Simulation summary

r2SCAN+rVV10 run on C₁₄H₁₄CoN₂O₈ (space group P-1), (001) surface plane, top layer half a layer of O, then H, from the bulk band edges finished: IP = 6.2 eV
r2SCAN+rVV10 run on AgCuPSe4 (space group I-4), (101) surface, ending in Se over Ag and, on the other side, ending in Se over Cu finished: mean E_surf = 0.32 J m⁻², mean tensile surface stress τ (in-plane average) = -0.1 N/m
r2SCAN+rVV10 run on C₁₀H₁₄Cd₂Cl₄CuN₄O₈ (space group P-1) finished: total magnetic moment per atom = 0.0 μB per atom
DFT (r2SCAN) run on NiUSe₃ (space group Pnma), (010) surface plane, top layer Ni, then Se finished: vacuum work function = 5.3 eV